Computed values

conversion of AlI* + H* to Al* + HI* over the molybdenum (321) surface; harmonic transition-state theory on r²SCAN+rVV10//rev-vdW-DF2 (remark: the same calculation in rev-vdW-DF2 missed its lab check on barriers; no saddle, and the path may rise further); log10(kf/s⁻¹) at 200 °C, per site at unit coverages: -11.6; log10(kf/s⁻¹) at 300 °C, per site at unit coverages: -7.2; log10(kf/s⁻¹) at 400 °C, per site at unit coverages: -4.1
H abstraction from Rh(acac)3* by the Rh(111) surface to form Rh(CH3C(O)CHC(CH2)O)(acac)2* and H*, acac: acetylacetonate; harmonic transition-state theory on RPBE//rev-vdW-DF2 (remark: the reactant is unbound in this method, so this means little); log10(kf/s⁻¹) at 200 °C: 8.9; log10(kf/s⁻¹) at 300 °C: 9.6; log10(kf/s⁻¹) at 400 °C: 10.1
the reaction NH3* + F* → NH2* + HF* on Si-terminated PtSi(011) (axes b < a < c); harmonic transition-state theory on RPBE//rev-vdW-DF2 (remark: the saddle is mainly another motion than the bond's breaking); log10(kf/s⁻¹) at 200 °C, per site at unit coverages: -1.3; log10(kf/s⁻¹) at 300 °C, per site at unit coverages: 1.2; log10(kf/s⁻¹) at 400 °C, per site at unit coverages: 2.9; base-10 logarithm of the per-site reverse rate constant in s⁻¹ at 300 °C and unit coverages: 11.5
dissociation of adsorbed MoCl3 into MoCl2* and Cl* on Si-terminated t-MoSi2(112) (tetragonal); harmonic transition-state theory on optB88-vdW//rev-vdW-DF2 (remark: the same calculation in rev-vdW-DF2 missed its lab check on barriers); log10(kf/s⁻¹) at 200 °C: 10.1; log10(kf/s⁻¹) at 300 °C: 10.5; log10(kf/s⁻¹) at 400 °C: 10.8; base-10 logarithm of the per-site reverse rate constant in s⁻¹ at 300 °C and unit coverages: 6.5
reaction Ta(N(CH3)2)2* → Ta(N(CH3)2)* + N(CH3)2* on Al-terminated Al3Ta(110); harmonic transition-state theory on optB88-vdW//rev-vdW-DF2 (remark: the same calculation in rev-vdW-DF2 missed its lab check on barriers); log10(kf/s⁻¹) at 200 °C: 2.6; log10(kf/s⁻¹) at 300 °C: 4.5; log10(kf/s⁻¹) at 400 °C: 5.9; base-10 logarithm of the per-site reverse rate constant in s⁻¹ at 300 °C and unit coverages: 6.7
reaction Ti(CH3CH(CH3)O)* → Ti* + CH3CH(CH3)O* on Al-terminated γ-TiAl(110); harmonic transition-state theory on r²SCAN+rVV10//rev-vdW-DF2 (remark: the same calculation in rev-vdW-DF2 missed its lab check on barriers; the energy of spin polarization is rev-vdW-DF2's; the slab's lower magnetic state isn't used); log10(kf/s⁻¹) at 200 °C: 0.3; log10(kf/s⁻¹) at 300 °C: 2.5; log10(kf/s⁻¹) at 400 °C: 4.0; base-10 logarithm of the per-site reverse rate constant in s⁻¹ at 300 °C and unit coverages: 8.9
cleavage of hydrogen from surface-bound NbH3, with NbH2 and H both staying adsorbed, on NbSi2(10-12) terminated by silicon; harmonic transition-state theory on optB88-vdW//rev-vdW-DF2 (remark: the same calculation in rev-vdW-DF2 missed its lab check on barriers; the surface itself rearranges; no saddle, and the path may rise further); log10(kf/s⁻¹) at 200 °C: 12.3; log10(kf/s⁻¹) at 300 °C: 12.4; log10(kf/s⁻¹) at 400 °C: 12.5; base-10 logarithm of the per-site reverse rate constant in s⁻¹ at 300 °C and unit coverages: 9.4
reaction TaH3Cp2* + H* → TaH3(Cp)* + CpH* on Si-terminated TaSi2(10-12); harmonic transition-state theory on r²SCAN+rVV10//rev-vdW-DF2 (remark: the same calculation in rev-vdW-DF2 missed its lab check on barriers; a lower path, on which other bonds change too, may exist; only an estimate, as no saddle converged; further bonds break past the saddle); log10(kf/s⁻¹) at 200 °C, per site at unit coverages: -7.0; log10(kf/s⁻¹) at 300 °C, per site at unit coverages: -3.4; log10(kf/s⁻¹) at 400 °C, per site at unit coverages: -0.9
reaction RhCp(CO)* → Rh(Cp)* + CO* on Al/Rh-terminated RhAl(110); harmonic transition-state theory on rev-vdW-DF2 (remark: this method missed its lab check on barriers); log10(kf/s⁻¹) at 200 °C: 7.8; log10(kf/s⁻¹) at 300 °C: 8.7; log10(kf/s⁻¹) at 400 °C: 9.3; base-10 logarithm of the per-site reverse rate constant in s⁻¹ at 300 °C and unit coverages: 7.6
CH3C(C)CC(CH)CH3(a) → CH3C(C)CH(a) + CH3CC(a) on the ruthenium (10-11) surface; harmonic transition-state theory on optB88-vdW//rev-vdW-DF2 (remark: the same calculation in rev-vdW-DF2 missed its lab check on barriers); log10(kf/s⁻¹) at 200 °C: 4.6; log10(kf/s⁻¹) at 300 °C: 6.2; log10(kf/s⁻¹) at 400 °C: 7.2; base-10 logarithm of the per-site reverse rate constant in s⁻¹ at 300 °C and unit coverages: 0.7
Ru(C2H5)F4(a) + H(a) → RuF4(a) + C2H6(a) on RuAl(100) (Al-terminated); harmonic transition-state theory on RPBE//rev-vdW-DF2 (remark: the saddle is only one stage's, and another may be higher; a much lower path may exist; DFT didn't follow the whole path); log10(kf/s⁻¹) at 200 °C, per site at unit coverages: -2.6; log10(kf/s⁻¹) at 300 °C, per site at unit coverages: 0.1; log10(kf/s⁻¹) at 400 °C, per site at unit coverages: 2.0; base-10 logarithm of the per-site reverse rate constant in s⁻¹ at 300 °C and unit coverages: -4.3
the reaction AlH(CH3)2Cl* + CoCl* → AlH(CH3)Cl* + Co(CH3)Cl* on Al/Co-terminated CoAl(110); harmonic transition-state theory on optB88-vdW//rev-vdW-DF2 (remark: the same calculation in rev-vdW-DF2 missed its lab check on barriers; the program warned about an electronic state; a lower minimum lies just before the saddle; only an estimate, as no saddle converged; further bonds break past the saddle); log10(kf/s⁻¹) at 200 °C, per site at unit coverages: 3.4; log10(kf/s⁻¹) at 300 °C, per site at unit coverages: 4.8; log10(kf/s⁻¹) at 400 °C, per site at unit coverages: 5.8
the reaction Al(Me-amd)(CH3)* → Al(Me-amd)* + CH3* on Al-terminated θ-CuAl2(001), Me-amd: N,N'-dimethylacetamidinate; harmonic transition-state theory on rev-vdW-DF2 (remark: this method missed its lab check on barriers; the barrier may be too low, as DFT didn't follow the whole path); log10(kf/s⁻¹) at 200 °C: 2.6; log10(kf/s⁻¹) at 300 °C: 4.9; log10(kf/s⁻¹) at 400 °C: 6.6; base-10 logarithm of the per-site reverse rate constant in s⁻¹ at 300 °C and unit coverages: 7.6
the reaction IrCl(CO)3* → IrCl(CO)2* + CO* on Ir(111); harmonic transition-state theory on rev-vdW-DF2 (remark: this method missed its lab check on barriers; it probably has a faster way to split); log10(kf/s⁻¹) at 200 °C: 12.4; log10(kf/s⁻¹) at 300 °C: 12.5; log10(kf/s⁻¹) at 400 °C: 12.5; base-10 logarithm of the per-site reverse rate constant in s⁻¹ at 300 °C and unit coverages: 7.1; log10 of the probability of reaction per surface impingement from the gas at 300 °C: 0.0
reaction Ti(CH3NCH2)(N(CH3)2)* → Ti(N(CH3)2)* + CH3NCH2* on Si-terminated C49-TiSi2(021) (axes a < c < b); harmonic transition-state theory on optB88-vdW//rev-vdW-DF2 (remark: the same calculation in rev-vdW-DF2 missed its lab check on barriers); log10(kf/s⁻¹) at 200 °C: 4.0; log10(kf/s⁻¹) at 300 °C: 5.7; log10(kf/s⁻¹) at 400 °C: 6.9; base-10 logarithm of the per-site reverse rate constant in s⁻¹ at 300 °C and unit coverages: 5.6
splitting of surface-bound Zn(C2H5) into one zinc adatom and adsorbed C2H5 on the (111) face of copper; harmonic transition-state theory on r²SCAN+rVV10//rev-vdW-DF2 (remark: the same calculation in rev-vdW-DF2 missed its lab check on barriers); log10(kf/s⁻¹) at 200 °C: 2.8; log10(kf/s⁻¹) at 300 °C: 4.4; log10(kf/s⁻¹) at 400 °C: 5.5; base-10 logarithm of the per-site reverse rate constant in s⁻¹ at 300 °C and unit coverages: 9.3
reaction EtCpH* → (EtCp)* + H* on Al/Ni-terminated NiAl(110), EtCpH: 1-ethylcyclopentadiene; harmonic transition-state theory on rev-vdW-DF2 (remark: this method missed its lab check on barriers); log10(kf/s⁻¹) at 200 °C: 9.7; log10(kf/s⁻¹) at 300 °C: 10.4; log10(kf/s⁻¹) at 400 °C: 10.8; base-10 logarithm of the per-site reverse rate constant in s⁻¹ at 300 °C and unit coverages: 7.7; log10 of the probability of reaction per surface impingement from the gas at 300 °C: -1.0
the reaction Al(N(CH3)2)2Cl* → Al(N(CH3)2)Cl* + N(CH3)2* on Al/Ir-terminated IrAl(110); harmonic transition-state theory on RPBE//rev-vdW-DF2; log10(kf/s⁻¹) at 200 °C: 5.5; log10(kf/s⁻¹) at 300 °C: 6.9; log10(kf/s⁻¹) at 400 °C: 7.9; base-10 logarithm of the per-site reverse rate constant in s⁻¹ at 300 °C and unit coverages: 6.8; log10 of the probability of reaction per surface impingement from the gas at 300 °C: -2.1
H loss from cyclo[CCHCHCHCH]* to the surface, giving cyclo[CCCHCHCH]* + H*, on Ni/Si-terminated NiSi(111); harmonic transition-state theory on RPBE//rev-vdW-DF2; log10(kf/s⁻¹) at 200 °C: 5.5; log10(kf/s⁻¹) at 300 °C: 6.8; log10(kf/s⁻¹) at 400 °C: 7.8; base-10 logarithm of the per-site reverse rate constant in s⁻¹ at 300 °C and unit coverages: 0.9
reaction TiCp(NH)Cl2* → TiCpCl2* + NH* on N/Ti-terminated TiN(100); harmonic transition-state theory on RPBE//rev-vdW-DF2 (remark: a lower path, on which other bonds change too, may exist; a much lower path may exist); log10(kf/s⁻¹) at 200 °C: -16.8; log10(kf/s⁻¹) at 300 °C: -11.8; log10(kf/s⁻¹) at 400 °C: -8.4; base-10 logarithm of the per-site reverse rate constant in s⁻¹ at 300 °C and unit coverages: -2.9
reaction Hf(HN(CH3)2)(NH)* → Hf(NH)* + HN(CH3)2* on Hf/N-terminated HfN(100); harmonic transition-state theory on rev-vdW-DF2 (remark: this method missed its lab check on barriers; the program warned about an electronic state); log10(kf/s⁻¹) at 200 °C: 4.1; log10(kf/s⁻¹) at 300 °C: 5.6; log10(kf/s⁻¹) at 400 °C: 6.7; base-10 logarithm of the per-site reverse rate constant in s⁻¹ at 300 °C and unit coverages: 6.9
surface reaction SiClI3_ads → SiClI2_ads + I_ads on CoSi(100), Co/Si termination; harmonic transition-state theory on RPBE//rev-vdW-DF2 (remark: an adsorbate has partly split); log10(kf/s⁻¹) at 200 °C: 11.8; log10(kf/s⁻¹) at 300 °C: 11.9; log10(kf/s⁻¹) at 400 °C: 11.9
HI* + * → H* + I* on Co(0001), with * a surface site; harmonic transition-state theory on r²SCAN+rVV10//rev-vdW-DF2 (remark: the same calculation in rev-vdW-DF2 missed its lab check on barriers; no saddle was found on the path); log10(kf/s⁻¹) at 200 °C: 12.3; log10(kf/s⁻¹) at 300 °C: 12.6; log10(kf/s⁻¹) at 400 °C: 12.8; base-10 logarithm of the per-site reverse rate constant in s⁻¹ at 300 °C and unit coverages: -6.5; log10 of the probability of reaction per surface impingement from the gas at 300 °C: 0.0
the reaction CHNH* → CH* + NH* on Ru/Si-terminated CsCl-type RuSi(110); harmonic transition-state theory on RPBE//rev-vdW-DF2; log10(kf/s⁻¹) at 200 °C: -2.5; log10(kf/s⁻¹) at 300 °C: 0.1; log10(kf/s⁻¹) at 400 °C: 2.0; base-10 logarithm of the per-site reverse rate constant in s⁻¹ at 300 °C and unit coverages: 2.5
surface reaction Rh(PF3)2(a) → Rh(PF3)(a) + PF3(a) on Si-terminated MnP-structured RhSi(011) (axes b < a < c); harmonic transition-state theory on rev-vdW-DF2 (remark: this method missed its lab check on barriers); log10(kf/s⁻¹) at 200 °C: -1.9; log10(kf/s⁻¹) at 300 °C: 0.7; log10(kf/s⁻¹) at 400 °C: 2.5; base-10 logarithm of the per-site reverse rate constant in s⁻¹ at 300 °C and unit coverages: 5.5
scission of surface-bound CCO into surface-bound CO and a carbon adatom on Pt(111); harmonic transition-state theory on optB88-vdW//rev-vdW-DF2 (remark: the same calculation in rev-vdW-DF2 missed its lab check on barriers); log10(kf/s⁻¹) at 200 °C: 3.6; log10(kf/s⁻¹) at 300 °C: 5.2; log10(kf/s⁻¹) at 400 °C: 6.3; base-10 logarithm of the per-site reverse rate constant in s⁻¹ at 300 °C and unit coverages: 0.4
the reaction CH3N(CH2)NH2* → CH3N(CH)NH2* + H* on Ni(111); harmonic transition-state theory on optB88-vdW//rev-vdW-DF2 (remark: the same calculation in rev-vdW-DF2 missed its lab check on barriers); log10(kf/s⁻¹) at 200 °C: 7.1; log10(kf/s⁻¹) at 300 °C: 8.2; log10(kf/s⁻¹) at 400 °C: 8.9; base-10 logarithm of the per-site reverse rate constant in s⁻¹ at 300 °C and unit coverages: 5.9
CH3N(CH2)CH3* → CH3N(CH)CH3* + H* on W(110); harmonic transition-state theory on rev-vdW-DF2 (remark: this method missed its lab check on barriers); log10(kf/s⁻¹) at 200 °C: 9.1; log10(kf/s⁻¹) at 300 °C: 9.8; log10(kf/s⁻¹) at 400 °C: 10.3; base-10 logarithm of the per-site reverse rate constant in s⁻¹ at 300 °C and unit coverages: 4.5
dissociation of adsorbed CH3CH2CH2CH3 into CH3CH2CH2CH2* and H* on Si-terminated t-WSi2(112) (tetragonal); harmonic transition-state theory on rev-vdW-DF2 (remark: this method missed its lab check on barriers); log10(kf/s⁻¹) at 200 °C: -1.1; log10(kf/s⁻¹) at 300 °C: 1.1; log10(kf/s⁻¹) at 400 °C: 2.7; base-10 logarithm of the per-site reverse rate constant in s⁻¹ at 300 °C and unit coverages: -5.7; log10 of the probability of reaction per surface impingement from the gas at 300 °C: -11.1